Task: estimate the transition-state theory on rev-vdW-DF2//r2SCAN+rVV10 result for the reaction [C2H6N]* + Ru(EtCp)2 → EtCp* + [C2H6N]Ru(EtCp) (Ru(EtCp)2 = bis(ethylcyclopentadienyl)ruthenium) at a full inhibitor layer of bis(dimethylamino)dimethylsilane (bound by SiMe2(NMe2)2 → SiC4H12N* + C2H6N*; 1.1 per nm²), less one molecule per cell, on clean TiN (100) facet (1.78 nm² supercell, gas pressure 10 Pa) (remark: not checked against measurements; from a constrained structure, not a true saddle; with estimated vibrations).
Answer: log10 of the rate constant of the reaction from the adsorbed state in s⁻¹ (250 °C) -11.8

Task: estimate the transition-state theory on ωB97M-V//r2SCAN+rVV10 result for the reaction O-H* + Ru(tmm)(CO)3 → O-Ru(CO)3(tmm·H)* (Ru(tmm)(CO)3 = tricarbonyl(trimethylenemethane)ruthenium) at a full inhibitor layer of acetic acid (bound by AcOH + OH* → C2H3O2* + H2O; 5.4 per nm²), less one molecule per cell, on a-Al2O3 with an OH site density of 7.2 sites/nm² (1.11 nm² supercell, gas pressure 10 Pa) (remark: not checked against measurements; one patch of a glass that a learned potential made; the reference layer relaxed to a lower form; the slab has a lower form; with estimated vibrations).
Answer: log10 of the rate constant of the reaction from the adsorbed state in s⁻¹ (250 °C) -4.2

Task: estimate the transition-state theory on rev-vdW-DF2//r2SCAN+rVV10 result for the reaction Ta(NMe2)5 → Ta(NMe2)4* + NMe2* (Ta(NMe2)5 = pentakis(dimethylamido)tantalum) at a full inhibitor layer of aniline (bound by aniline → C6H6N* + ½ H2; 1.9 per nm²) on bare Ru(0001) slab (1.57 nm² supercell, gas pressure 10 Pa) (remark: not checked against measurements; with estimated vibrations).
Answer: log10 of the rate constant of the reaction from the adsorbed state in s⁻¹ (250 °C) -8.7

Q: What does transition-state theory on rev-vdW-DF2//r2SCAN+rVV10 give for the reaction [C4H12NSi]* + Mo(CO)6 → [C4H12NSi]Mo(CO)5* + CO at a full inhibitor layer of bis(dimethylamino)dimethylsilane (bound by SiMe2(NMe2)2 + H* → SiC4H12N* + C2H7N; 2.1 per nm²), less one molecule per cell, on amorphous SiO2 with 4.1 OH per nm² (1.45 nm² cell, gas at 10 Pa) (remark: not checked against measurements; an unconfirmed saddle; one patch of a glass that a learned potential made; the reference layer relaxed to a lower form; the slab has a lower form; with estimated vibrations)?
A: The log10 of the rate constant of the reaction from the adsorbed state in s⁻¹ (250 °C) is -3.9.

Task: estimate the transition-state theory on optB88-vdW//r2SCAN+rVV10 result for the reaction Hf(NMe2)4 → HfC8H24N4(H)* (in which the surface's O-H bond parts, with what it took from the surface in brackets; Hf(NMe2)4 = tetrakis(dimethylamido)hafnium) at a full inhibitor layer of benzenethiol (bound by PhSH + OH* → C6H5S* + H2O; 4.2 per nm²), less one molecule per cell, on amorphous HfO2 with 6.7 OH per nm² (1.19 nm² cell, gas at 10 Pa) (remark: not checked against measurements; an unconfirmed saddle; one patch of a glass that a learned potential made; with estimated vibrations).
Answer: log10 of the rate constant of the reaction from the adsorbed state in s⁻¹ (250 °C) 8.0

Q: What does transition-state theory on ωB97M-V//r2SCAN+rVV10 give for the reaction Ru(chd)(CO)3 → RuC9H8O3(NH2)* (in which the surface's Si-N bond parts, with what it took from the surface in brackets; Ru(chd)(CO)3 = tricarbonyl(1,3-cyclohexadiene)ruthenium) on a-Si3N4 with 4.3 NH2/nm² and 4.3 NH/nm² (1.16 nm² supercell, gas pressure 10 Pa) (remark: r2SCAN+rVV10 missed its lab check on sticking probabilities; its edge-sharing tetrahedra may be unusually reactive; one patch of a glass that a learned potential made; the slab has a lower form; with estimated vibrations)?
A: The log10 of the rate constant of the reaction from the adsorbed state in s⁻¹ (250 °C) is -6.7.

Q: What does transition-state theory on rev-vdW-DF2//r2SCAN+rVV10 give for the reaction Mo(CO)6 → Mo(CO)5* + CO* at a full inhibitor layer of octylphosphonic acid (bound by OctPO3H2 → PC8H18O3* + ½ H2; 5.4 per nm²) on bare W(110) slab (1.48 nm² supercell, gas pressure 10 Pa) (remark: not checked against measurements; from a constrained structure, not a true saddle; the inhibitors move aside, over an unknown barrier; with estimated vibrations)?
A: The log10 of the rate constant of the reaction from the adsorbed state in s⁻¹ (250 °C) is -78.7.

Task: estimate the transition-state theory on HSE06-D3(BJ)//r2SCAN+rVV10 result for the reaction [C6H5N]H* + Ru(EtCp)2 → [C6H5N]Ru(EtCp)* + EtCpH (Ru(EtCp)2 = bis(ethylcyclopentadienyl)ruthenium) at a full inhibitor layer of aniline (bound by aniline + OH* → C6H6N* + H2O; 3.6 per nm²) on wz-CoO(0001) with 5.7 bridging OH nm⁻², as a model of the native oxide on cobalt (1.40 nm² supercell, gas pressure 10 Pa) (remark: not checked against measurements; from a constrained structure, not a true saddle; with estimated vibrations).
Answer: log10 of the rate constant of the reaction from the adsorbed state in s⁻¹ (250 °C) -44.9